Simulation summary

IrLiS2 (space group P-3m1) (temperature: 300, bands: hse06, carriers: holes, doping: 19) was studied in AMSET without the carriers' screening of phonons (r²SCAN's bands fitted to HSE06's, with spin-orbit coupling), where its S (AMSET, p = 10¹⁹ cm⁻³, T = 300 K) equals 439 μV K⁻¹, its AMSET-calculated p-type power factor maximized over carrier concentration at 300 K equals 23.8 μW/(cm K²) and its p-type zT_max at 300 K for an assumed κ_lat equals 0.53.
double perovskite Ba2MoO6Zn (temperature: 300, carriers: holes, doping: 19) was studied in AMSET in r²SCAN with spin-orbit coupling, where its S (AMSET, p = 10¹⁹ cm⁻³, T = 300 K) equals 503 μV K⁻¹.
Within AMSET in r²SCAN with spin-orbit coupling, silver(I) chloride (space group P6_3/mmc) (temperature: 300, carriers: holes, doping: 19) is found to have a S (AMSET, p = 10¹⁹ cm⁻³, T = 300 K) of 362 μV K⁻¹.
mullite-type Al4Bi2O9 (temperature: 300, bands: hse06, carriers: holes, doping: 19) was studied in AMSET (r²SCAN's bands fitted to HSE06's, with spin-orbit coupling), where its S (AMSET, p = 10¹⁹ cm⁻³, T = 300 K) equals 367 μV K⁻¹, its AMSET-calculated p-type power factor maximized over carrier concentration at 300 K equals 8.3 μW/(cm K²) and its p-type zT_max at 300 K for an assumed κ_lat equals 0.19.
Within AMSET in r²SCAN with spin-orbit coupling, LuSI (space group R-3m) (temperature: 300, carriers: holes, doping: 19) is found to have a S (AMSET, p = 10¹⁹ cm⁻³, T = 300 K) of 261 μV K⁻¹.
Within AMSET (r²SCAN's bands fitted to HSE06's, with spin-orbit coupling), CuGaSSe (space group I2_12_12_1) is found to have a S (AMSET, p = 10¹⁹ cm⁻³, T = 300 K) of 303 μV K⁻¹, a μ_h (AMSET, 300 K, second-best axis) of 71 cm²/(V s), a 1/τ_POP (holes, pure crystal, 300 K) of 31.4 per ps and a Fröhlich scattering fraction for holes in the impurity-free crystal at 300 K of 96 %.
AsLiSSe (space group Cc) was studied in AMSET without the carriers' screening of phonons (r²SCAN's bands fitted to HSE06's, with spin-orbit coupling), where its S (AMSET, p = 10¹⁹ cm⁻³, T = 300 K) equals 365 μV K⁻¹, its 1/τ_POP (holes, pure crystal, 300 K) equals 59.9 per ps and its Fröhlich scattering fraction for holes in the impurity-free crystal at 300 K equals 66 %.
Within AMSET (r²SCAN's bands fitted to HSE06's, with spin-orbit coupling), BeLi6O4 (space group P6_3mc) (temperature: 300, bands: hse06, carriers: holes, doping: 19) is found to have a S (AMSET, p = 10¹⁹ cm⁻³, T = 300 K) of 545 μV K⁻¹, an AMSET-calculated p-type power factor maximized over carrier concentration at 300 K of 31.4 μW/(cm K²) and a p-type zT_max at 300 K for an assumed κ_lat of 0.63.